With DFT-r2SCAN, we obtain for Zn2CuMgSr in Imm2 a C_abs/V of a small sphere in water (400–700 nm) of 29 μm²/μm³ and a C_abs/V of a small sphere in water (700–1350 nm) of 2.8 μm²/μm³. With r2SCAN + SOC, we obtain for Na5FrAs2 in Immm a r2SCAN+SOC band gap of 0.16 eV. With DFT-r2SCAN, we obtain for Ra2BiIrO6 in Fm-3m a total magnetic moment per atom of 0.2 μB/atom. Calculations on Cr4Sc2Si3C3 in C2/c with DFT-r2SCAN yield a normalized first moment of the occupied C 2p projected density of states about EF of -4.23 eV. With DFT-r2SCAN, we obtain for ZrTiIr2 in Cmcm an E_form of -1.0 eV atom⁻¹. Calculations on PaTl2Br6 in P2_1/c with DFT-HSE06 yield a calculated band gap of 3.2 eV. Calculations on Cs2Pd3P4O14 in Cmc2_1 with DFT-r2SCAN yield an energy above hull (E_hull) of 0.0 meV atom⁻¹, a cohesive energy of 4.85 eV atom⁻¹ and a theoretical density of 3.94 g/cc. With DFT-r2SCAN, we obtain for Zn3AgSr2 in Cm a Sr 4d projected DOS at the Fermi level (states/eV per Sr atom) of 0.92, an Ag 4d projected DOS at the Fermi level (states/eV per Ag atom) of 0.038 and a Zn 3d projected DOS at the Fermi level (states/eV per Zn atom) of 0.006. With r2SCAN+U, we obtain for CrRbF6 in R-3 a Rb 4p orbital occupancy per atom of 6.0, a centroid of the occupied Rb 4p PDOS (E_VBM = 0) of -7.21 eV, a Cr 3d orbital occupancy per atom of 3.6, a centroid of the occupied Cr 3d PDOS (E_VBM = 0) of -4.45 eV, a F 2p orbital occupancy per atom of 5.5 and a centroid of the occupied F 2p PDOS (E_VBM = 0) of -2.84 eV. With DFT-r2SCAN, we obtain for Ni5Mn2As3 in Cmc2_1 a Mn 3d projected DOS at the Fermi level (states/eV per Mn atom) of 0.39, a Ni 3d projected DOS at the Fermi level (states/eV per Ni atom) of 0.59, an As 4s projected DOS at the Fermi level (states/eV per As atom) of 0.040 and an As 4p projected DOS at the Fermi level (states/eV per As atom) of 0.32. With DFT-HSE06, we obtain for YErSm2P4 in P2/m (remark: 4f levels left out) a calculated band gap of 0.0 eV. Calculations on Ga2Au2Mg2Sr in R-3m with DFT-r2SCAN yield an absolute value of the nuclear quadrupole coupling constant of magnesium of 1.13 MHz, a highest NQR transition frequency for Mg of 0.339 MHz, a principal EFG component Vzz at the Ga site of 11.5 ×10²¹ V/m², an EFG asymmetry (Ga) of 0.00, an absolute value of the nuclear quadrupole coupling constant of gallium of 47.5 MHz and a highest NQR transition frequency for Ga of 23.7 MHz.